Simulation summary

trinickel silicide [Pm-3m, No. 221], P at a vacancy trap on the Ni sublattice, P coordinated by 11 Ni and 1 Si, one Si displaced from its lattice site onto the Ni sublattice by r2SCAN+rVV10 on rescaled r2SCAN geometries (remark: not checked against measurements; the small cell strains the interstitial, raising its energy) → interstitial P–vacancy binding energy without zero-point correction (positive = attractive) 4.33 eV, energy released when the vacancy captures an interstitial P atom (positive if exothermic, with r²SCAN zero-point correction) 4.36 eV
gallium nitride, Be–Mg defect pair (BeGa–MgGa), charge -1, spin 1/2, about C1 symmetry, nucleus: Mg with 4 N at 2.01 to 2.21 Å, part of the defect, 2.21 Å from the atom with the most spin by HSE (remark: the isotropic part lacks core polarization) → principal value of A(²⁵Mg) with the lowest magnitude -0.85 MHz, ²⁵Mg HFC principal component Aii (middle in magnitude) 5.61 MHz, largest-magnitude principal value of the ²⁵Mg hyperfine tensor 5.61 MHz
cyclo[C(CH3)CH2CH2CHCH] adsorbed on Si-terminated ZrSi2(021) (axes c < a < b) by rev-vdW-DF2 → d_min(C–Si), adsorbate C to surface Si 1.95 Å, largest C-C bond length inside the adsorbate 1.55 Å
a-In-Zn-O (cation ratio In:Zn = 5:1), O atom (bonded to 3 In; 3.46 Å from the defect) at interstitial H (charge -1; as a hydroxyl; nearest metals Zn at 2.3 Å, Zn at 2.6 Å, In at 2.7 Å, In at 2.7 Å and In at 3.0 Å) by r²SCAN (remark: not checked against measurements; a learned potential made the glass; it may ionize in a larger cell; metals trap two of the electrons, and in HSE06 such forms are almost never as stable as charge +1; includes a lasting rearrangement of the glass; without the cell's charged background, about 0.2 eV higher per unit of positive charge; with the core hole its sign may differ) → initial-state contribution to the O 1s binding energy shift from the average over O atoms in the defect-free film 0.11 eV, initial-state oxygen 1s core-electron binding energy minus that of the same atom without the defect 0.04 eV
gas-phase ligand exchange Pt(CH3)2(cod) + SiH3N(CH3)2 → Pt(N(CH3)2)(CH3)(cod) + SiH3CH3, cod: 1,5-cyclooctadiene by ωB97M-V//ωB97X-D3(BJ) (remark: not checked against measurements) → ΔH‡(298 K) relative to separated reactants on the singlet surface 146.4 kJ/mol
aluminum arsenide, Ge incorporated on the As sublattice (GeAs), 1 × 10^20 defects per cm^3, each with charge +1 and 2 unpaired electrons, no phonon scattering by free carriers by r2SCAN + T-matrix and Boltzmann transport (remark: this method missed its lab check on dopants that give free carriers; the defect's scattering is probably a little low; leaves out scattering by the defect's spin or reorientation; rough, as its electronic state depends on the k-points; sensitive to a small gap between the defect's levels) → lattice thermal conductivity reduction at 300 K 66 %, Δ(1/κ) at 300 K 19 m K/kW
gallium phosphide, S–vacancy defect pair (SP–VGa), charge -1, spin 1/2, about Cs symmetry, nucleus: Ga with 4 P at 2.34 to 2.38 Å, 2.34 Å from the atom with the most spin, mean of 2 alike by PBEsol on HSE06 geometries (remark: the isotropic part lacks core polarization) → gallium-69 contact hyperfine constant -19.1 MHz, Ga-69 dipolar hyperfine constant A_dip (A∥ = A_iso + 2A_dip) 1.32 MHz
bare Al(111) substrate, ordered monolayer of the carboxylic acid C19H38O2 (R-COOH → RCOO* + ½ H2, R = octadecyl), 4.15 molecules/nm², 2 per cell by rev-vdW-DF2 (remark: not checked against measurements; a thicker slab binds a little more weakly) → reaction energy per molecule relative to the uncoated surface and gas-phase molecules (negative = favorable) -3.26 eV, ΔE_rxn per unit area (vs uncoated surface + gas, negative if exothermic) -13.5 eV/nm²
bond-breaking step MoOCl4* → MoCl4* + O* on chlorine-precovered molybdenum (321), 7.2 Cl nm⁻², A = 1.11 nm² by harmonic transition-state theory on RPBE//rev-vdW-DF2 (remark: an adsorbed state may be short-lived; it may split as it lands; the layer rearranges into a higher form than its reference, and a lower one may exist; further bonds break past the saddle; the reactant is unbound in this method, so this means little) → log10 of the forward rate constant in s⁻¹ at 200 °C 8.7, log10 of the forward rate constant in s⁻¹ at 300 °C 9.4, log10 of the forward rate constant in s⁻¹ at 400 °C 9.9
a-In-Ga-O (cation ratio In:Ga = 2:1), O atom (neighbours Ga at 1.85 Å (which has 4 O), In at 2.19 Å (5 O), In at 2.20 Å (6 O), In at 2.39 Å (6 O); 2.52 Å from the defect) at an O vacancy (charge +2; the missing O was bonded to 3 In; nearest metals In at 1.8 Å, In at 2.1 Å, In at 2.5 Å, In at 3.3 Å and Ga at 3.3 Å) by r2SCAN ΔSCF (remark: not checked against measurements; a learned potential made the glass; includes a lasting rearrangement of the glass; without the cell's charged background, about 0.2 eV higher per unit of positive charge) → O 1s BE shift vs. mean O BE of the defect-free film 0.62 eV
β-gallium oxide, Hf–vacancy defect pair (HfGa–VGa), charge 0, spin 1, on the Ga site with 4 O at a mean 1.84 Å and the Ga site with 4 O at a mean 1.84 Å, about C2h symmetry, nucleus: Ga with 4 O at 1.82 to 1.86 Å, 4.28 Å from the atom with the most spin, mean of 2 alike by DD-PBE0 on HSE06 geometries (remark: the isotropic part lacks core polarization) → gallium-69 contact hyperfine constant -2.03 MHz, Ga-69 dipolar hyperfine constant A_dip (A∥ = A_iso + 2A_dip) 0.12 MHz
gaseous Ir(C5Me5)(cod), name: (1,5-cyclooctadiene)(pentamethylcyclopentadienyl)iridium by binary-encounter-Bethe (BEB) theory on G0W0 levels//ωB97X-D3(BJ) (remark: not checked against measurements) → peak electron-impact total ionization cross section (TICS) 58.9 Å², electron ionization (EI) cross-section peak energy 69 eV
trichromium silicide [Pm-3n, No. 223], Cr lattice sites left vacant at random, defect site fraction 6.2/100 overall, 8% on Cr sites, spin-polarized with FM initial guess by GGA-PBEsol (remark: from only one cell) → D_calc 6.53 g/cm3, volume change relative to the perfect crystal with the same number of lattice sites (uncertainty at least 0.5 percentage points) -1.8 %
TiO2/GeO2 superlattice (anatase structure, (001) orientation), alternating 2 and 1 cation layers, stress-free, SG C2/c, undistorted anatase axes (a ≤ b), single-domain, T = 0 K, clamped lattice by DFT-LDA (remark: the same calculation in r2SCAN+rVV10 missed its lab check) → average static dielectric constant 20.4, cross-plane static dielectric constant κ 15.0, static relative permittivity along the a axis 23.1, static εr along b 23.1, static dielectric constant along c 15.1
Ni [Fm-3m], free-standing 2.94 nm thick (100) film, 17 atomic layers by r2SCAN on rescaled PBEsol geometries (remark: this method missed its lab check on elements' work functions) → WF 4.95 eV
AlN(0001) with 75% of the top-layer Al atoms terminated by OH and 25% by H2O, etch step *Al + *OH + HCl(g) + H2O(g) → *Al-Cl + H2O(g) + H2O(g) (HCl turning OH into H2O, with H2O as the proton's relay), in-plane cell area of 1.00 nm² by r2SCAN+rVV10 (remark: other bonds change too; the polar slab has an unscreened field; the saddle covers only a later part of the step; the surface is metastable, as it has a lower form) → zero-point correction to the activation barrier (from the start of the path) 0.00 eV, ZPE(TS) − ZPE(separated reactants) 0.24 eV
additional H atom in a-Ta4N, in one cell, at the highest saddle of the easiest endless path, with nearby atoms Ta 1.79, Ta 1.92, Ta 1.98, N 2.04 Å away by r²SCAN (remark: a learned potential made the glass) → imaginary wavenumber of H with the host held fixed, lowest of its three modes 567 1/cm, H vibrational frequency (host atoms fixed, middle of three modes) 1182 1/cm, highest of the three normal-mode frequencies of hydrogen in a rigid host 2004 1/cm
HfZrO4 [Pc], Pt on Hf's site, polar orthorhombic phase, Hf and Zr in alternate (001) planes, charge -3, spin 1/2, about C1 symmetry, nucleus: Zr with 7 O at 2.07 to 2.32 Å, 3.9 Å from the atom with the most spin by HSE (remark: hardly checked against measurements for such a metal; this charge is never the stable one; the isotropic part is numerically unsure by about 3 MHz; the isotropic part lacks core polarization) → zirconium-91 principal hyperfine coupling (smallest in magnitude) -4.37 MHz, intermediate-magnitude principal value of the ⁹¹Zr hyperfine tensor -5.13 MHz, ⁹¹Zr principal hyperfine coupling constant of largest magnitude -9.41 MHz
reaction HCOOH* → CHOH* + O* on Rh(111) precovered with 1.3 hfac per nm², 1.57 nm² cell, hfac: hexafluoroacetylacetonate by RPBE//rev-vdW-DF2 (remark: the barrier may be too high, as the path starts above the reactants' lowest state; the clean surface's value is doubtful; the clean surface's cell may differ in width) → ETS(covered) − ETS(clean), both relative to the gas phase 0.01 eV
clean (111) surface of gold, etch step HCl(g) → Cl (on 3 Au) + H (on 1 Au) (HCl breaking its H-Cl bond), cell area 1.16 nm² by r2SCAN+rVV10 → Cl-H separation at the saddle point (bond broken in the reaction) 2.07 Å, lower bound on the imaginary frequency of the first-order saddle point 326 1/cm
gas-phase insertion MoHCp(CO)3 + SiCl2 → Mo(SiHCl2)Cp(CO)3 by transition-state theory with Eckart tunneling on ωB97M-V//ωB97X-D3(BJ) (remark: this method missed its lab check on rates; may be far slower at low pressure) → log₁₀ of the rate coefficient in cm³ molecule⁻¹ s⁻¹ at 100 °C in the high-pressure limit -22.6, log₁₀ of the rate coefficient in cm³ molecule⁻¹ s⁻¹ at 200 °C in the high-pressure limit -21.1, log₁₀ of the rate coefficient in cm³ molecule⁻¹ s⁻¹ at 300 °C in the high-pressure limit -20.2, log₁₀ of the rate coefficient in cm³ molecule⁻¹ s⁻¹ at 400 °C in the high-pressure limit -19.5
hexagonal lanthanum oxide, Hf–Y defect pair (HfLa–YLa), charge 0, spin 1/2, about C1 symmetry, nucleus: La with 7 O at 2.37 to 3.11 Å, 3.62 Å from the atom with the most spin by r2SCAN on HSE06 geometries (remark: the isotropic part lacks core polarization) → isotropic hyperfine constant a_iso of ¹³⁹La 62.1 MHz, anisotropic HF constant b of ¹³⁹La (defined by A∥ = a + 2b) 7.15 MHz
baddeleyite (zirconia), Y–F defect pair (Y_Zr–F_i), charge -2, atom: O with 2 Zr at 2.01 to 2.11 Å, 1 Y at 2.27 Å, 1 F at 2.35 Å and 1 O at 2.44 Å, 2.3 Å from the defect by r²SCAN → ground-state q_Bader(O) -1.29 e, defect-induced change in the Bader charge on oxygen 0.01 e
hydroxylated α-Al2O3(1-102), with 4.1 terminal OH and 4.1 bridging OH per nm², reaction O-H* + TiCl4 → O-TiCl3* + HCl (first ligand exchange), 1.22 nm² cell by RPBE//r2SCAN+rVV10 (remark: not checked against measurements; other bonds change too) → ΔE_rxn (separated reactants → separated products) -0.10 eV